Relaxed structures from a DFT study of Ga on Si's site near the interface of SiO2 on the polar faces of Al0.25Ga0.75N

They can include metastable forms and reference structures, such as a clean host or a free molecule. Learned potentials proposed many of the starting structures, and made any amorphous part.

A periodic cell (Al40Ga119H12N150O146Si65, charge -1), relaxed in HSE06:
532
Lattice="11.0371 11.4701 0 -11.9201 11.4701 0 0.8757 -0.6175 24.9292" pbc="T T T"
N -3.006 7.178 0.523
N 2.303 8.844 0.453
N -3.424 18.639 0.495
N 1.853 20.3 0.468
N -6.859 11.057 0.618
N 4.625 11.058 0.598
N -2.083 4.156 0.7
N 3.291 5.718 0.728
N 0.153 6.448 0.701
N -6.073 7.93 0.72
N 5.423 7.928 0.698
N -2.521 15.62 0.7
N 2.846 17.177 0.743
N -0.285 17.907 0.727
N -5.685 16.358 0.756
N 5.789 16.36 0.768
N -1.108 1.13 0.944
N 1.032 3.39 0.859
N -0.728 9.559 0.859
N -3.701 10.322 0.877
N 7.787 10.314 0.862
N -10.043 11.875 0.888
N 1.442 11.884 0.881
N -1.552 12.598 0.945
N -4.701 13.371 0.888
N 6.781 13.372 0.884
N 0.588 14.86 0.868
N -1.166 21.028 0.859
N -7.791 14.164 0.968
N 3.688 14.157 0.966
Ga -1.192 7.708 1.237
Ga -7.394 9.297 1.24
Ga 4.09 9.295 1.218
Ga -1.629 19.177 1.244
Ga -0.326 4.703 1.333
Ga -3.458 5.403 1.266
Ga 1.912 7.038 1.256
Ga -4.27 8.512 1.329
Ga 7.219 8.505 1.311
Al -10.428 10.057 1.295
Al 1.052 10.062 1.278
Ga -8.179 12.316 1.324
Ga 3.304 12.31 1.319
Ga -3.896 16.872 1.256
Ga 1.475 18.496 1.284
Ga -2.468 2.392 1.414
Ga 2.783 3.977 1.431
Al 5.014 6.171 1.38
Al -1.994 10.851 1.448
Al 9.488 10.852 1.446
Ga 6.352 11.549 1.354
Ga -5.131 11.553 1.371
Ga -2.911 13.856 1.417
Ga 2.342 15.433 1.441
Ga -0.771 16.161 1.353
Al 4.57 17.638 1.396
Al 0.59 1.653 1.466
Al 0.149 13.119 1.465
Ga -6.016 14.639 1.512
Ga 5.463 14.635 1.512
N -1.208 7.72 3.219
N -7.376 9.228 3.239
N 4.108 9.227 3.224
N 1.102 9.983 3.202
N -3.886 16.92 3.247
N -1.647 19.19 3.222
N 0.66 21.451 3.213
N 0.627 1.645 3.329
N -0.31 4.692 3.284
N -3.447 5.449 3.254
N 5.005 6.219 3.281
N 1.97 7.015 3.253
N -4.324 8.485 3.275
N 7.161 8.482 3.261
N -2.035 10.793 3.321
N 9.446 10.794 3.318
N -5.148 11.559 3.319
N 6.334 11.558 3.306
N -8.195 12.326 3.297
N 3.287 12.323 3.293
N 0.185 13.113 3.329
N -0.753 16.16 3.298
N 4.561 17.688 3.294
N 1.529 18.482 3.27
N 2.806 4 3.365
N -2.947 13.875 3.361
N 8.533 13.876 3.358
N -6.012 14.677 3.423
N 5.467 14.674 3.424
N 2.365 15.466 3.374
Ga 1.028 3.441 3.944
Ga -2.086 4.212 3.925
Al 3.259 5.753 3.905
Ga 0.164 6.483 3.87
Ga -2.967 7.222 3.899
Al -6.059 7.988 3.877
Al 5.423 7.989 3.863
Al 2.384 8.759 3.877
Ga -0.695 9.499 3.861
Ga -3.819 10.274 3.923
Ga 7.66 10.273 3.915
Ga -6.908 11.021 3.927
Ga 4.575 11.018 3.918
Ga -9.971 11.798 3.88
Ga 1.509 11.795 3.874
Ga -1.596 12.592 3.931
Ga 9.883 12.595 3.93
Ga -7.801 14.128 3.95
Ga -2.531 15.68 3.929
Al -5.602 16.448 3.922
Al 5.877 16.445 3.928
Al 2.818 17.218 3.918
Ga -0.279 17.951 3.881
Ga -3.408 18.691 3.897
Al 1.94 20.228 3.894
Ga -1.138 20.97 3.867
Ga -4.712 13.344 3.975
Ga 6.769 13.342 3.971
Ga 3.68 14.122 3.951
Ga 0.587 14.905 3.951
N 3.235 5.759 5.808
N 0.187 6.453 5.847
N -6.064 8.027 5.786
N 5.418 8.028 5.775
N 2.406 8.741 5.806
N -0.701 9.513 5.809
N -9.981 11.811 5.825
N 1.499 11.811 5.821
N -5.593 16.446 5.817
N 5.885 16.445 5.822
N 2.792 17.227 5.819
N -3.395 18.718 5.849
N 1.963 20.21 5.819
N -1.143 20.983 5.814
N 0.996 3.446 5.876
N -2.035 4.216 5.872
N -2.954 7.248 5.851
N -3.854 10.31 5.879
N 7.626 10.31 5.872
N -6.88 11.009 5.891
N 4.601 11.01 5.883
N -1.599 12.583 5.865
N 9.881 12.584 5.865
N -4.728 13.312 5.909
N 6.753 13.311 5.905
N -7.805 14.122 5.888
N 3.674 14.12 5.89
N 0.554 14.915 5.881
N -2.479 15.687 5.875
N -0.255 17.923 5.855
Ga 2.781 3.963 6.45
Al -0.293 4.699 6.449
Al 1.929 6.985 6.413
Al 4.145 9.256 6.443
Ga 1.058 10.033 6.448
Ga -2.044 10.78 6.445
Ga 9.434 10.783 6.445
Al 1.487 18.454 6.425
Ga 0.619 1.625 6.469
Ga -3.397 5.465 6.515
Ga 5.012 6.251 6.495
Ga -1.173 7.745 6.455
Ga -4.303 8.508 6.497
Ga 7.176 8.509 6.493
Al -7.335 9.255 6.453
Al -5.153 11.558 6.483
Al 6.327 11.558 6.48
Ga -8.221 12.313 6.478
Ga 3.259 12.311 6.475
Ga 0.178 13.092 6.468
Ga -2.936 13.868 6.454
Ga 8.544 13.87 6.454
Ga -6.023 14.661 6.486
Ga 5.457 14.658 6.487
Ga 2.34 15.429 6.455
Al -0.736 16.168 6.452
Ga -3.84 16.936 6.516
Ga 4.571 17.718 6.503
Ga -1.616 19.216 6.46
Ga 0.615 21.505 6.457
N -0.292 4.67 8.332
N 1.933 6.964 8.315
N -0.734 16.14 8.335
N 1.492 18.434 8.327
N 0.655 1.58 8.412
N 2.813 3.924 8.383
N -1.198 7.774 8.401
N -7.297 9.232 8.365
N 4.184 9.234 8.355
N -10.408 10.097 8.421
N 1.07 10.096 8.412
N -2.035 10.767 8.379
N 9.444 10.77 8.38
N -5.156 11.579 8.377
N 6.325 11.58 8.374
N -8.244 12.358 8.43
N 3.235 12.357 8.428
N 0.213 13.048 8.411
N -2.938 13.856 8.371
N 8.541 13.857 8.372
N -6.051 14.703 8.44
N 5.428 14.7 8.44
N 2.372 15.391 8.389
N -1.64 19.244 8.405
N -3.44 5.445 8.466
N 5.065 6.25 8.488
N -4.342 8.482 8.46
N 7.139 8.485 8.456
N -3.883 16.917 8.468
N 4.623 17.717 8.496
Ga 0.122 6.466 8.93
Ga 2.387 8.763 8.902
Al 3.679 14.148 8.935
Al -7.801 14.151 8.932
Ga -0.321 17.935 8.934
Ga 1.944 20.234 8.913
Ga 1.036 3.395 9.03
Ga -2.058 4.167 9.014
Ga 3.28 5.689 9.018
Ga -3.815 10.283 8.995
Ga 7.664 10.285 8.995
Ga -6.914 11.043 9.021
Ga 4.568 11.043 9.015
Al -9.958 11.844 9.044
Al 1.519 11.84 9.037
Ga -1.606 12.571 8.964
Ga 9.873 12.574 8.967
Ga -4.708 13.381 9.012
Ga 6.772 13.382 9.016
Ga 0.594 14.861 9.029
Ga -2.501 15.636 9.011
Ga 2.839 17.155 9.028
Ga -2.96 7.241 9.099
Al -6.052 8.008 9.149
Al 5.428 8.011 9.143
Ga -0.696 9.539 9.071
Al -5.599 16.427 9.133
Al 5.883 16.423 9.134
Ga -3.403 18.713 9.1
Ga -1.14 21.011 9.073
N 2.367 8.69 10.833
N -7.83 14.201 10.766
N 3.651 14.197 10.771
N 1.922 20.16 10.849
N -2.039 4.107 10.923
N 0.16 6.492 10.851
N -3.777 10.292 10.909
N 7.704 10.295 10.909
N -1.615 12.585 10.864
N 9.866 12.588 10.868
N -2.482 15.576 10.919
N -0.282 17.96 10.856
N 0.996 3.314 10.974
N 3.208 5.731 10.995
N -2.938 7.243 11.036
N -6.942 11.022 11.004
N 4.542 11.026 10.998
N -9.918 11.862 10.995
N 1.557 11.859 10.986
N -4.658 13.386 10.958
N 6.821 13.388 10.962
N 0.554 14.78 10.972
N 2.765 17.194 11.009
N -3.38 18.715 11.038
N -6.132 8.077 11.139
N 5.352 8.083 11.129
N -0.642 9.581 11.068
N -5.605 16.409 11.099
N 5.879 16.403 11.094
N -1.088 21.054 11.071
Al 1.88 6.958 11.159
Al 1.438 18.425 11.167
Al 0.555 1.544 11.547
Ga -0.276 4.678 11.518
Ga -2.039 10.832 11.537
Ga 9.438 10.837 11.543
Ga -5.121 11.584 11.506
Ga 6.361 11.586 11.507
Ga -8.103 12.475 11.497
Ga 3.367 12.468 11.481
Al 0.111 13.009 11.541
Al -2.891 13.838 11.537
Al 8.588 13.84 11.543
Ga -0.718 16.143 11.514
Ga 2.754 3.902 11.634
Al 3.952 9.337 11.644
Ga -10.298 10.055 11.556
Ga 1.189 10.05 11.554
Ga -6.093 14.552 11.557
Ga 5.386 14.552 11.572
Ga 2.31 15.361 11.641
Ga -3.311 5.409 11.66
Ga -1.141 7.739 11.733
Ga -4.254 8.542 11.671
Ga 7.223 8.547 11.674
Al -7.531 9.336 11.652
Ga -3.753 16.879 11.654
Ga -1.584 19.211 11.731
Ga 4.966 6.228 11.8
Ga 4.535 17.685 11.796
O -6.824 13.42 12.992
O 4.647 13.468 13.025
O -8.77 9.725 13.108
O 2.737 9.727 13.077
O 0.243 0.951 13.16
H 2.816 3.823 13.156
O -0.095 5.168 13.246
O -0.202 12.418 13.154
O -2.599 13.602 13.226
O 8.882 13.603 13.231
H 2.361 15.25 13.164
O -0.523 16.621 13.247
H -1.374 19.322 13.249
H -0.943 7.854 13.253
O -4.979 11.392 13.272
O 6.51 11.407 13.274
O -2.776 5.265 13.373
O -3.944 8.915 13.436
O 7.54 8.928 13.437
O -3.204 16.723 13.362
O 4.918 6.117 13.625
O 4.528 17.501 13.62
O -2.391 11.04 13.693
O 9.094 11.047 13.711
Si -1.616 12.549 13.933
Si 9.868 12.56 13.945
Si -3.972 10.406 14.019
Si 7.508 10.418 14.026
Si -1.39 5.243 14.19
Si -1.822 16.706 14.182
Si -6.712 13.718 14.606
Si 4.777 13.741 14.639
O 2.829 19.146 14.633
O 3.202 7.716 14.724
Si -8.462 9.258 14.686
Si 3.002 9.311 14.682
O -5.54 14.863 14.738
O 5.954 14.877 14.783
O -7.078 10.018 14.942
O 4.423 10.022 14.917
Si 4.098 6.381 14.994
O -8.204 14.157 15.031
Si 3.693 17.806 14.963
O 3.3 14.177 15.134
O -1.299 3.985 15.19
O -1.382 6.535 15.192
O -1.736 15.467 15.207
O 2.552 16.677 15.241
O -1.82 18.015 15.17
O 3.012 5.201 15.272
O -0.83 1.461 15.476
O -4.543 10.479 15.538
O 6.939 10.487 15.547
O -6.32 12.469 15.541
O 5.175 12.476 15.542
O -1.292 12.92 15.465
O 1.178 3.227 15.689
O 1.846 9.748 15.705
O 0.72 14.679 15.682
Si 2.726 3.701 15.816
O -9.595 9.523 15.81
Si 2.251 15.194 15.819
O -3.715 5.577 15.906
Si -6.086 10.906 15.858
Si 5.388 10.911 15.857
O -4.161 17.045 15.852
Si -0.387 2.956 16.002
Si -0.848 14.404 16
Si -4.798 15.534 16.03
Si 6.693 15.536 16.08
O -6.44 6.554 16.328
O 5.046 6.578 16.331
Si -2.521 6.661 16.314
Si -2.981 18.123 16.272
O -2.818 8.259 16.525
O 8.634 8.25 16.506
O -0.596 9.772 16.587
O -0.999 21.091 16.636
O -3.777 14.472 16.696
O 7.71 14.473 16.747
Si 0.954 9.485 17.074
O -5.982 15.729 17.107
O 5.485 15.721 17.147
Si 0.524 20.833 17.154
O 3.129 3.603 17.347
Si -1.987 9.41 17.337
Si 9.47 9.372 17.339
O -6.528 10.554 17.361
O 4.922 10.584 17.356
O 2.533 15.226 17.387
O -0.838 3.078 17.558
O -2.907 10.719 17.634
O 8.63 10.733 17.617
O -1.309 14.498 17.56
Si 5.56 5.735 17.654
O 1.114 8.031 17.685
Si 5.137 17.213 17.664
O -2.478 17.63 17.729
O -2.035 6.174 17.776
O 0.634 19.377 17.906
Si -2.87 14.413 18.047
Si -2.382 2.974 18.076
O -10.049 10.504 18.224
O 1.39 10.638 18.17
O -4.583 6.258 18.496
O 6.897 6.252 18.476
Si 3.123 4.488 18.699
O 4.365 5.551 18.693
Si 2.675 16.051 18.744
O 3.924 17.086 18.713
O -1.557 8.926 18.824
O -3.088 13.043 18.846
O -2.053 20.356 18.835
O 1.762 5.264 18.851
Si -6.519 10.95 18.928
Si 4.97 11.038 18.911
Si 8.063 11.522 18.94
O 8.524 13.055 18.866
Si -3.519 17.223 18.903
Si -3.072 5.769 18.953
Si -3.442 11.481 18.973
O -3.356 15.612 19.037
O 1.362 16.974 18.958
O -2.905 4.152 19.07
O 6.49 11.491 19.129
O -7.421 12.275 19.142
O 4.059 12.373 19.112
Ga 1.394 7 19.187
O -5.004 11.33 19.246
Si 0.925 18.498 19.265
Si 1.272 11.066 19.735
O 3.468 3.347 19.787
O -7.023 9.653 19.785
O 4.57 9.775 19.838
Si -10.233 11.054 19.751
O 2.936 14.886 19.815
O 2.11 1.123 19.968
O 2.845 7.745 19.992
O 1.67 12.62 20.001
O 2.155 19.224 20.016
Si -8.32 13.259 20.079
Si 3.143 13.306 20.084
Si -1.492 9.806 20.189
Si 9.944 9.814 20.169
O -0.232 10.801 20.24
O 8.66 10.769 20.248
O 11.194 10.824 20.174
O -2.661 6.477 20.332
O -2.755 10.801 20.266
O -3.032 17.93 20.268
O -0.363 18.335 20.257
O 0.034 6.76 20.395
Si -8.214 9.05 20.709
Si 3.355 9.062 20.68
O 2.215 10.22 20.723
O -9.337 10.206 20.789
Si -1.757 18.568 21.036
Si -1.334 7.078 21.082
O -1.518 8.682 21.325
O -1.903 20.159 21.306
O -7.598 13.303 21.521
O 3.913 13.365 21.504
O -6.128 11.194 22.12
O 5.391 11.243 22.106
O -7.852 8.62 22.238
O 3.674 8.728 22.275
O -1.838 17.913 22.55
O -1.437 6.447 22.618
Si -6.674 12.608 22.613
Si 4.81 12.637 22.605
O 5.35 4.188 23.245
O -5.367 8.629 23.199
O 6.184 8.633 23.181
O 4.908 15.681 23.241
O -0.001 4.277 23.311
O 1.575 7.325 23.264
O -0.451 15.752 23.306
O 1.11 18.774 23.279
O -1.268 1.917 23.402
O -2.708 4.087 23.41
O 2.755 4.706 23.366
O -4.112 6.243 23.445
O -5.488 13.402 23.386
O -1.712 13.38 23.402
O 5.981 13.427 23.407
O -3.144 15.556 23.403
O 2.309 16.161 23.373
O -4.514 17.722 23.413
O 1.558 0.863 23.529
Si 2.708 8.403 23.537
Ga 6.026 10.369 23.531
O 1.107 12.358 23.54
Ga 1.188 5.587 23.648
O 4.691 6.61 23.552
O -2.8 8.329 23.62
O 8.757 8.325 23.587
O 10.346 10.344 23.648
Ga -5.458 10.366 23.559
O -3.72 10.908 23.614
O 7.773 10.903 23.604
O 4.21 18.084 23.584
Si 2.265 19.832 23.565
Si -2.559 6.746 23.717
O -9.448 9.852 23.691
O 1.98 9.869 23.7
O -1.148 10.333 23.66
O 3.689 12.112 23.736
Ga -4.907 15.178 23.733
Ga 6.568 15.197 23.742
Ga 0.75 17.033 23.701
Si -2.959 18.209 23.682
Si -1.273 3.463 23.81
Si 6.158 7.231 23.85
O -7.779 12.106 23.771
Si -1.713 14.923 23.813
Ga -0.191 0.59 23.89
Si 4.206 5.081 23.852
Si -5.351 7.232 23.876
Ga -0.638 12.048 23.887
Si 3.756 16.543 23.872
Si 8.875 9.85 24.022
Si -2.622 9.851 24.035
Si 2.277 11.415 24.049
Si -9.193 11.402 24.059
H 1.938 2.757 24.765
H 0.095 9.04 24.769
H -3.864 12.718 24.794
H 7.618 12.728 24.79
H 1.492 14.222 24.774
H -0.343 20.509 24.77
H -6.819 13.581 24.884
H 4.666 13.578 24.883
